Calculated properties

| Compound | System | Functional | Remark | E_f at the most stable site (q = +2) [eV] | E_f at the most stable site (q = 0) [eV] |
|---|---|---|---|---|---|
| oxygen vacancy in amorphous InGaZnO4 | model 6 (168 atoms/cell), Fermi level at EC, reservoir ½O2 | r2SCAN | a learned potential made the glass; not checked against measurements | 2.05 | 2.95 |